Relaxed structures from a DFT study of randomly placed Pd atoms on Cu sites in CuAl2 (I4/mcm); 2.9 per 100 lattice sites, or 9% of the Cu sites

They can include metastable forms, forms that only their symmetry keeps from distorting, and reference structures, such as a clean host or a free molecule. Many lattices were held, and may come from another functional. Learned potentials proposed many of the starting structures, and made any amorphous part.

A periodic cell (140 Al, 64 Cu and 6 Pd atoms), relaxed in PBEsol with the lattice free:
210
Lattice="-12.0135 -5.9884 4.7828 -6.043 12.004 -4.8387 -3.0489 -9.028 -12.1252" pbc="T T T"
Cu -9.091 2.971 -15.715
Al -8.136 -0.981 -14.599
Al -10.049 0.936 -14.524
Cu -9.075 -3.028 -13.359
Cu -12.095 -0.021 -13.348
Cu -9.073 2.989 -13.312
Al -14.126 -5.053 -12.193
Al -17.135 -3.963 -12.211
Al -11.122 -3.962 -12.179
Al -13.043 -2.058 -12.156
Al -16.054 -0.973 -12.168
Al -3.997 -6.971 -12.058
Al -8.104 -5.051 -12.102
Al -5.09 -3.979 -12.094
Al -19.058 -2.053 -12.137
Al -7.028 -2.083 -12.13
Al -10.045 -0.983 -12.143
Al -14.137 0.923 -12.109
Al -8.136 0.937 -12.115
Al -11.121 2.023 -12.121
Cu -18.08 -6.015 -11.067
Cu -9.065 -9.021 -11.007
Cu -12.066 -6.017 -11.035
Cu -15.087 -3.014 -10.968
Cu -6.052 -6.024 -10.876
Cu -9.07 -3.008 -10.93
Cu -12.076 -0.015 -10.932
Cu -6.059 -0.018 -10.915
Cu -9.071 2.985 -10.899
Al -10.021 -11.073 -9.756
Al -17.113 -8.069 -9.806
Al -11.115 -8.075 -9.787
Al -14.118 -6.977 -9.777
Al -16.022 -5.052 -9.797
Al -10.014 -5.044 -9.76
Al -13.025 -3.952 -9.781
Al -19.038 -3.945 -9.783
Al -13.034 -9.986 -9.742
Al -6.999 -9.983 -9.747
Al -5.086 -8.063 -9.665
Al -8.103 -6.964 -9.719
Al -4.003 -5.058 -9.681
Al -7.023 -3.973 -9.692
Al -11.105 -2.05 -9.724
Al -5.091 -2.082 -9.702
Al -17.115 -2.041 -9.748
Al -20.145 -0.958 -9.737
Al -14.117 -0.969 -9.744
Al -8.129 -0.965 -9.711
Al -16.043 0.937 -9.709
Al -10.036 0.955 -9.707
Al -13.021 2.037 -9.7
Al -7.019 2.052 -9.698
Al -11.108 3.958 -9.701
Al -8.113 5.04 -9.701
Pd -18.084 -6.014 -8.583
Cu -15.066 -3.003 -8.551
Cu -12.063 -12.029 -8.529
Cu -15.074 -9.02 -8.545
Pd -9.048 -9.027 -8.51
Pd -12.057 -6.014 -8.54
Cu -6.043 -6.017 -8.475
Cu -9.059 -3.01 -8.503
Cu -18.09 -0.003 -8.53
Cu -12.073 -0.006 -8.514
Pd -6.052 -0.018 -8.464
Cu -15.071 2.989 -8.484
Cu -9.065 2.996 -8.49
Cu -6.058 5.991 -8.489
Al -14.094 -11.048 -7.324
Al -11.107 -9.977 -7.285
Al -13.023 -8.066 -7.305
Al -6.994 -8.062 -7.257
Al -16.009 -6.971 -7.339
Al -9.996 -6.962 -7.258
Al -3.989 -6.967 -7.263
Al -2.075 -5.063 -7.263
Al -14.109 -5.042 -7.315
Al -8.088 -5.047 -7.284
Al -11.104 -3.954 -7.289
Al -5.079 -3.973 -7.268
Al -17.117 -3.944 -7.347
Al -19.048 -2.038 -7.321
Al -13.024 -2.048 -7.326
Al -16.032 -0.957 -7.331
Al -10.015 -0.964 -7.302
Al -14.11 0.946 -7.292
Al -17.122 2.04 -7.301
Al -11.108 2.041 -7.292
Al -5.099 2.054 -7.259
Al -13.02 3.954 -7.279
Al -7.023 3.962 -7.283
Al -10.015 5.046 -7.286
Al -8.097 6.947 -7.272
Al -7.01 -2.071 -7.247
Al -3.986 -0.977 -7.231
Al -8.109 0.951 -7.24
Al -7.008 9.941 -7.227
Cu -12.048 -12.014 -6.107
Cu -15.063 -9.008 -6.118
Cu -6.039 -6.012 -6.065
Cu -15.069 -3.005 -6.135
Cu -9.054 -3.004 -6.083
Cu -3.032 -3.022 -6.057
Cu -18.075 -0.001 -6.119
Cu -12.051 -0.008 -6.1
Cu -15.068 2.999 -6.089
Cu -9.053 3.001 -6.081
Cu -12.057 6.006 -6.085
Cu -6.04 5.995 -6.071
Cu -9.052 8.997 -6.057
Cu -9.045 -9.017 -6.013
Cu -12.052 -6.016 -6.043
Cu -6.041 -0.009 -5.982
Al -13.016 -9.971 -4.902
Al -11.094 -8.066 -4.853
Al -14.104 -6.973 -4.892
Al -3.987 -5.059 -4.859
Al -16.003 -5.042 -4.927
Al -9.996 -5.045 -4.88
Al -7 -3.965 -4.873
Al -13.009 -3.948 -4.913
Al -17.107 -2.038 -4.925
Al -11.087 -2.044 -4.887
Al -14.098 -0.954 -4.92
Al -2.077 -0.979 -4.859
Al -3.984 0.946 -4.85
Al -16.023 0.951 -4.901
Al -10.007 0.957 -4.887
Al -19.037 2.043 -4.907
Al -13.006 2.045 -4.893
Al -17.115 3.947 -4.912
Al -11.1 3.962 -4.88
Al -5.078 3.961 -4.88
Al -8.091 5.049 -4.871
Al -14.108 5.051 -4.884
Al -10.01 6.958 -4.864
Al -7.008 8.033 -4.855
Al -8.078 -6.964 -4.848
Al -5.073 -2.07 -4.831
Al -8.098 -0.965 -4.843
Al -6.999 2.052 -4.839
Cu -15.05 -9.012 -3.692
Cu -12.039 -6.004 -3.687
Cu -6.028 -6.007 -3.653
Cu -15.054 -2.992 -3.725
Cu -9.04 -3.008 -3.662
Cu -12.044 0.001 -3.689
Cu -15.053 2.999 -3.691
Cu -9.05 3.001 -3.674
Cu -12.055 6.008 -3.676
Cu -6.036 6.001 -3.653
Cu -3.016 -3.023 -3.636
Cu -6.037 -0.009 -3.627
Pd -3.022 3.006 -3.625
Cu -9.044 8.996 -3.636
Al -13.007 -8.058 -2.486
Al -9.978 -6.959 -2.463
Al -14.093 -5.04 -2.52
Al -8.069 -5.044 -2.452
Al -11.082 -3.948 -2.475
Al -13.003 -2.036 -2.508
Al -9.997 -0.962 -2.459
Al -16.012 -0.941 -2.51
Al -14.085 0.956 -2.491
Al -8.087 0.952 -2.458
Al -17.104 2.046 -2.5
Al -11.094 2.045 -2.478
Al -13.005 3.967 -2.484
Al -6.999 3.967 -2.465
Al -16.004 5.056 -2.458
Al -9.994 5.059 -2.476
Al -14.088 6.973 -2.463
Al -11.092 8.05 -2.451
Al -5.06 -3.96 -2.442
Al -6.989 -2.057 -2.444
Al -3.973 -0.973 -2.436
Al -2.065 0.947 -2.358
Al -5.078 2.049 -2.401
Al -3.979 5.06 -2.401
Al -8.076 6.961 -2.436
Cu -12.042 -6.003 -1.33
Cu -15.046 -2.999 -1.348
Cu -12.04 -0.004 -1.272
Cu -15.053 3.005 -1.301
Cu -9.038 3.006 -1.277
Cu -12.037 6.009 -1.26
Cu -9.031 -3.003 -1.244
Cu -6.017 -0.004 -1.246
Cu -3.006 3.001 -1.125
Al -9.98 -5.036 -0.062
Al -12.978 -3.933 -0.102
Al -14.076 -0.941 -0.085
Al -16.01 0.956 -0.098
Al -9.991 0.961 -0.072
Al -12.984 2.047 -0.091
Al -6.97 2.058 -0.074
Al -17.103 3.96 -0.058
Al -6.973 -3.949 -0.036
Al -5.048 -2.052 -0.036
Al -11.066 -2.035 -0.039
Al -8.074 -0.956 -0.048
Al -2.051 -0.97 0.024
Al -3.961 0.953 0.005
Pd -12.031 -5.999 1.165
Cu -9.012 -2.993 1.176
Cu -12.017 0.018 1.152
Al -11.063 -3.939 2.403
Al -12.974 -2.024 2.391
Cu -12.015 -5.983 3.662

A periodic cell (140 Al, 64 Cu and 6 Pd atoms), relaxed in PBEsol with the lattice free:
210
Lattice="-2.9833 -3.0811 -12.1684 -2.9997 -15.0507 2.3501 -14.9499 3.0178 2.4576" pbc="T T T"
Cu -5.961 -6.094 -10.973
Cu -2.986 -3.079 -10.95
Cu -8.962 -3.09 -10.933
Al -6.915 -16.091 -9.844
Al -8.022 -13.06 -9.822
Al -9.91 -11.131 -9.807
Al -6.933 -10.058 -9.784
Al -5.04 -8.128 -9.793
Al -8.003 -7.049 -9.771
Al -11.004 -8.147 -9.734
Al -9.903 -5.124 -9.705
Al -3.941 -5.105 -9.742
Al -12.911 -4.029 -9.715
Al -6.928 -4.048 -9.741
Al -11.001 -2.119 -9.689
Al -5.023 -2.125 -9.703
Al -14.007 -1.034 -9.687
Pd -8.964 -15.124 -8.597
Cu -11.953 -12.1 -8.625
Cu -5.984 -12.094 -8.565
Cu -14.953 -9.083 -8.574
Cu -8.96 -9.077 -8.563
Cu -17.946 -6.082 -8.616
Cu -11.959 -6.072 -8.457
Cu -5.977 -6.073 -8.542
Cu -14.943 -3.079 -8.501
Cu -8.957 -3.068 -8.509
Cu -2.981 -3.055 -8.517
Al -11.009 -16.088 -7.354
Al -12.906 -14.162 -7.375
Al -9.892 -13.043 -7.386
Al -14.006 -11.128 -7.411
Al -8.006 -11.109 -7.351
Al -10.999 -10.034 -7.403
Al -15.89 -7.035 -7.369
Al -18.903 -14.152 -7.325
Al -6.918 -14.14 -7.34
Al -15.904 -13.06 -7.301
Al -19.985 -11.134 -7.309
Al -17.001 -10.046 -7.331
Al -5.044 -10.041 -7.324
Al -18.897 -8.126 -7.342
Al -12.918 -8.117 -7.32
Al -6.929 -8.113 -7.338
Al -9.902 -7.026 -7.315
Al -3.936 -7.02 -7.311
Al -14 -5.102 -7.277
Al -8.002 -5.102 -7.314
Al -16.993 -4.011 -7.336
Al -11.007 -4.013 -7.29
Al -5.024 -4.026 -7.32
Al -12.918 -2.093 -7.268
Al -6.924 -2.102 -7.265
Al -15.897 -1.015 -7.289
Al -9.925 -1.027 -7.281
Cu -11.957 -12.092 -6.266
Cu -14.956 -9.086 -6.151
Cu -14.958 -15.115 -6.119
Cu -8.97 -15.101 -6.085
Cu -17.946 -12.101 -6.103
Cu -5.978 -12.088 -6.142
Cu -8.972 -9.069 -6.132
Pd -17.936 -6.065 -6.107
Cu -11.948 -6.059 -6.078
Cu -5.971 -6.069 -6.11
Cu -8.969 -3.062 -6.087
Cu -14.953 -3.046 -6.076
Cu -2.995 -3.049 -6.089
Cu -11.958 -0.041 -6.051
Al -11.024 -14.152 -4.965
Al -14.022 -13.051 -4.973
Al -9.898 -11.113 -4.975
Al -12.9 -10.01 -4.997
Al -6.925 -16.056 -4.923
Al -17.001 -14.141 -4.896
Al -5.03 -14.123 -4.933
Al -19.986 -13.053 -4.914
Al -8.011 -13.049 -4.917
Al -15.917 -11.118 -4.918
Al -3.948 -11.12 -4.893
Al -18.902 -10.05 -4.896
Al -6.932 -10.035 -4.927
Al -17.002 -8.126 -4.889
Al -10.994 -8.092 -4.892
Al -5.04 -8.105 -4.875
Al -13.998 -7.019 -4.912
Al -8.012 -7.025 -4.91
Al -9.911 -5.102 -4.876
Al -3.941 -5.085 -4.883
Al -12.915 -4.006 -4.865
Al -6.922 -4.008 -4.896
Al -16.989 -2.076 -4.858
Al -11.014 -2.085 -4.865
Al -14.006 -0.994 -4.858
Al -8.021 -0.998 -4.862
Al -15.893 -5.09 -4.849
Al -5.026 -2.077 -4.848
Al -15.898 0.927 -4.836
Pd -11.963 -12.07 -3.792
Cu -14.948 -9.063 -3.759
Cu -8.976 -15.092 -3.698
Cu -17.949 -12.083 -3.685
Cu -5.985 -12.074 -3.719
Cu -8.961 -9.061 -3.704
Cu -2.993 -9.058 -3.669
Cu -11.964 -6.046 -3.67
Cu -5.979 -6.045 -3.682
Cu -14.955 -3.039 -3.655
Cu -8.968 -3.045 -3.68
Cu -2.985 -3.032 -3.663
Cu -17.945 -6.056 -3.594
Cu -11.969 -0.033 -3.634
Al -5.036 -16.048 -2.525
Al -12.921 -14.119 -2.484
Al -6.937 -14.119 -2.5
Al -15.914 -13.042 -2.483
Al -9.92 -13.031 -2.481
Al -3.943 -13.036 -2.52
Al -14.014 -11.117 -2.5
Al -8.018 -11.1 -2.507
Al -16.997 -10.031 -2.495
Al -11.014 -10.009 -2.491
Al -5.037 -10.014 -2.491
Al -12.903 -8.085 -2.487
Al -6.931 -8.084 -2.474
Al -15.891 -6.998 -2.461
Al -9.922 -7.012 -2.479
Al -3.945 -7.004 -2.461
Al -8.017 -5.087 -2.478
Al -2.045 -5.07 -2.475
Al -11.022 -3.989 -2.474
Al -5.033 -3.99 -2.462
Al -9.928 -0.984 -2.451
Al -13.994 -5.069 -2.448
Al -16.992 -3.993 -2.427
Al -12.919 -2.064 -2.428
Al -6.924 -2.059 -2.448
Al -0.955 -2.063 -2.435
Al -15.898 -0.979 -2.436
Al -3.944 -0.986 -2.431
Al -13.995 0.942 -2.405
Cu -8.981 -15.078 -1.28
Cu -17.951 -12.075 -1.265
Cu -5.979 -12.065 -1.314
Cu -8.967 -9.052 -1.284
Cu -2.993 -9.042 -1.251
Cu -11.955 -6.026 -1.251
Cu -5.982 -6.033 -1.254
Cu -8.97 -3.028 -1.302
Pd -11.967 -12.063 -1.176
Pd -14.95 -9.054 -1.237
Cu -14.956 -3.02 -1.233
Cu -2.997 -3.024 -1.234
Cu -11.953 -0.022 -1.202
Cu -5.972 -0.006 -1.194
Al -5.039 -14.113 -0.099
Al -8.023 -13.031 -0.093
Al -3.941 -11.08 -0.078
Al -6.921 -9.992 -0.098
Al -10.998 -8.066 -0.057
Al -8.014 -6.996 -0.056
Al -2.058 -6.99 -0.066
Al -6.913 -3.976 -0.052
Al -0.953 -3.968 -0.056
Al -11.015 -14.125 0.004
Al -14.029 -13.032 0.001
Al -15.916 -11.105 -0.007
Al -9.909 -11.091 -0.005
Al -17.005 -8.084 0.02
Al -5.029 -8.066 -0.034
Al -14.004 -6.987 -0.014
Al -15.906 -5.065 -0.015
Al -9.916 -5.081 -0.047
Al -3.949 -5.056 -0.025
Al -12.911 -3.981 -0.038
Al -11.022 -2.05 -0.016
Al -5.018 -2.045 0.001
Al -14.001 -0.963 -0.018
Al -8.014 -0.962 -0.021
Al -2.036 -0.975 -0.008
Al -12.902 -9.989 0.051
Al -9.929 0.943 0.079
Cu -5.982 -12.051 1.064
Cu -8.966 -9.037 1.138
Cu -17.956 -12.054 1.16
Cu -2.998 -9.035 1.18
Cu -11.971 -6.029 1.168
Cu -5.981 -6.014 1.175
Cu -14.956 -3.01 1.174
Pd -8.967 -3.017 1.204
Cu -11.977 0.004 1.234
Cu -11.975 -12.053 1.295
Cu -14.959 -9.045 1.276
Al -6.93 -14.11 2.34
Al -8.027 -11.08 2.317
Al -15.926 -13.03 2.37
Al -9.921 -13.014 2.423
Al -17.011 -10.006 2.418
Al -11.016 -9.981 2.396
Al -12.922 -8.055 2.427
Al -15.915 -6.982 2.441
Al -9.927 -6.977 2.351
Al -14.003 -5.057 2.377
Al -11.027 -3.968 2.418
Al -12.915 -2.032 2.406
Al -14.032 -11.097 2.469
Al -13.995 0.974 2.458
Cu -17.953 -12.049 3.591
Cu -11.976 -12.034 3.652
Cu -14.96 -9.026 3.658

A periodic cell (140 Al, 64 Cu and 6 Pd atoms), relaxed in PBEsol with the lattice free:
210
Lattice="12.0951 -6.0472 -0.0003 -2.9742 -8.9709 12.1156 -2.9781 -8.9801 -12.1238" pbc="T T T"
Cu 9.103 -15.034 -10.924
Al 7.055 -14.074 -9.681
Al 4.032 -12.969 -9.676
Al 2.117 -11.043 -9.731
Al -0.924 -9.932 -9.739
Cu 0.064 -11.985 -8.571
Cu 3.083 -15.005 -8.485
Cu 6.083 -12.02 -8.456
Cu -2.98 -8.982 -8.51
Cu 3.065 -9.014 -8.492
Al 7.056 -15.967 -7.296
Al 5.126 -14.054 -7.258
Al -0.879 -14.04 -7.305
Al 2.13 -12.952 -7.303
Al 8.136 -12.989 -7.279
Al -2.001 -11.028 -7.32
Al 4.038 -11.04 -7.256
Al 7.03 -9.968 -7.262
Al 1.022 -9.942 -7.3
Al -0.929 -8.048 -7.336
Cu 0.031 -5.991 -6.198
Cu 6.107 -18.007 -6.072
Cu 3.081 -15.004 -6.062
Pd 0.064 -11.994 -6.065
Cu -2.981 -8.985 -6.104
Cu 3.067 -8.998 -6.064
Cu 6.089 -12.013 -6.05
Al 7.082 -20.045 -4.863
Al 8.143 -17.06 -4.879
Al 2.123 -17.033 -4.85
Al 5.134 -15.966 -4.856
Al -0.878 -15.942 -4.87
Al 7.053 -14.061 -4.872
Al -0.918 -9.938 -4.855
Al 1.015 -8.053 -4.914
Al 4.021 -6.973 -4.854
Al -2.052 -6.928 -4.944
Al -0.951 -3.922 -4.91
Al 1.037 -14.04 -4.816
Al 4.032 -12.96 -4.847
Al -2.009 -12.908 -4.841
Al 8.121 -11.056 -4.841
Al 2.121 -11.037 -4.819
Al 5.113 -9.966 -4.843
Al 7.036 -8.066 -4.846
Cu 9.113 -15.023 -3.723
Pd 0.019 -5.994 -3.742
Cu 6.104 -18.001 -3.647
Pd -2.941 -14.971 -3.629
Cu 3.091 -14.996 -3.637
Cu 0.064 -11.984 -3.557
Cu 6.079 -12.018 -3.633
Cu 3.061 -9.003 -3.635
Cu 9.09 -9.027 -3.636
Al 5.164 -20.037 -2.455
Al 2.142 -18.933 -2.463
Al 7.052 -15.967 -2.457
Al 8.138 -12.967 -2.457
Al -0.921 -8.038 -2.456
Al -1.968 -17.031 -2.401
Al 4.067 -17.034 -2.426
Al 1.043 -15.95 -2.434
Al -5.016 -15.906 -2.406
Al 5.133 -14.052 -2.423
Al -0.881 -14.036 -2.373
Al -3.935 -12.912 -2.403
Al 2.123 -12.949 -2.399
Al 10.06 -11.072 -2.427
Al -2 -11.022 -2.426
Al 4.037 -11.037 -2.422
Al 7.038 -9.971 -2.428
Al 1.019 -9.944 -2.4
Al 5.106 -8.058 -2.427
Al 11.134 -8.081 -2.427
Al 2.087 -6.957 -2.431
Al 8.113 -6.988 -2.426
Al 4.012 -5.061 -2.434
Al 0.976 -3.944 -2.44
Pd 3.105 -20.991 -1.219
Cu 0.09 -17.979 -1.224
Cu 6.112 -18.006 -1.22
Cu 3.082 -14.997 -1.213
Pd 9.114 -15.019 -1.212
Cu 0.062 -11.991 -1.18
Cu 6.083 -12.009 -1.215
Cu 3.063 -9.005 -1.209
Cu 9.089 -9.027 -1.215
Cu 6.064 -6.028 -1.218
Cu 3.032 -3.015 -1.23
Cu -2.948 -14.972 -1.136
Pd 0.027 -5.99 -1.127
Al 5.175 -21.956 0.013
Al 1.047 -20.024 0.021
Al 7.081 -20.041 0.011
Al -1.956 -18.926 -0.029
Al 4.062 -18.937 0.014
Al 8.148 -17.065 0.021
Al -3.906 -17.023 0.01
Al 2.135 -17.032 -0.006
Al 5.137 -15.964 -0.007
Al -0.875 -15.933 0.005
Al 7.054 -14.058 0.026
Al 1.042 -14.026 0.014
Al 4.035 -12.957 -0.002
Al -1.997 -12.919 0.027
Al 8.124 -11.055 -0.002
Al 2.112 -11.038 0.016
Al 5.117 -9.965 -0.002
Al -0.919 -9.941 0.038
Al 7.036 -8.061 -0.004
Al 4.025 -6.977 -0.003
Al 10.041 -6.996 -0.012
Al 2.105 -5.054 0.035
Al 8.112 -5.093 0.026
Al 5.085 -3.982 -0.024
Al -0.951 -3.924 0.049
Al 0.983 -2.041 -0.022
Al 1.012 -8.059 0.051
Al -2.051 -6.926 0.081
Cu 0.09 -17.977 1.197
Cu 6.106 -18.001 1.208
Cu -2.945 -14.972 1.215
Cu 3.089 -14.996 1.21
Cu 0.059 -11.983 1.225
Cu 6.087 -12.013 1.203
Cu 3.072 -9.002 1.215
Cu 9.083 -9.031 1.208
Cu 6.063 -6.018 1.21
Cu 3.034 -3.005 1.179
Cu 3.116 -20.988 1.287
Cu -2.978 -8.986 1.3
Cu 0.028 -6.002 1.327
Al 5.164 -20.032 2.447
Al 2.14 -18.933 2.442
Al -1.959 -17.021 2.404
Al 4.064 -17.035 2.42
Al 7.049 -15.962 2.446
Al -5.014 -15.914 2.394
Al 1.041 -15.947 2.413
Al -0.882 -14.026 2.412
Al 5.128 -14.046 2.418
Al 8.137 -12.978 2.446
Al -3.935 -12.913 2.404
Al 2.122 -12.946 2.422
Al 4.036 -11.043 2.419
Al 1.025 -9.951 2.426
Al 7.031 -9.968 2.412
Al 5.113 -8.06 2.424
Al 11.119 -8.078 2.415
Al 8.107 -6.99 2.417
Al 4.019 -5.051 2.396
Al 0.974 -3.933 2.424
Al 10.051 -11.063 2.456
Al -1.996 -11.032 2.457
Al -0.923 -8.05 2.487
Al 2.106 -6.962 2.457
Cu 6.111 -17.998 3.635
Cu -2.95 -14.967 3.58
Cu 3.083 -14.996 3.629
Cu 0.071 -11.984 3.635
Cu 6.085 -12.015 3.62
Cu 3.062 -9.008 3.637
Cu 9.08 -9.022 3.631
Cu 9.112 -15.026 3.671
Cu 0.027 -5.986 3.662
Al 7.074 -20.045 4.799
Al 2.132 -17.03 4.841
Al 5.137 -15.96 4.842
Al -0.868 -15.932 4.791
Al 1.041 -14.02 4.844
Al 4.034 -12.957 4.828
Al -1.993 -12.909 4.793
Al 8.131 -11.056 4.826
Al 5.113 -9.963 4.832
Al 7.034 -8.064 4.849
Al 1.015 -8.048 4.849
Al 4.019 -6.98 4.844
Al -0.958 -3.929 4.849
Al 8.151 -17.058 4.861
Al 7.057 -14.061 4.851
Al 2.112 -11.043 4.853
Al -0.921 -9.938 4.859
Al -2.041 -6.937 4.868
Cu 3.09 -14.997 6.049
Cu 0.052 -11.98 6.049
Cu 6.087 -12.009 6.026
Cu 0.028 -5.995 6.005
Cu 6.106 -18.004 6.056
Cu 9.116 -15.025 6.073
Cu 3.062 -9.009 6.06
Al 5.134 -14.057 7.241
Al -0.872 -14.028 7.205
Al 8.151 -12.977 7.249
Al 4.025 -11.049 7.245
Al 7.035 -9.961 7.241
Al 7.068 -15.968 7.275
Al 2.109 -12.954 7.263
Al -1.99 -11.01 7.276
Al 1.014 -9.951 7.268
Al -0.923 -8.046 7.263
Cu 6.089 -12.012 8.4
Cu 3.093 -14.996 8.472
Cu 9.115 -15.018 8.484
Cu 0.063 -11.991 8.469
Cu 3.063 -9.009 8.48
Al 7.064 -14.068 9.667
Al 4.024 -12.955 9.661
Al 2.102 -11.035 9.687
Al -0.919 -9.946 9.681
Cu -2.969 -8.974 10.899
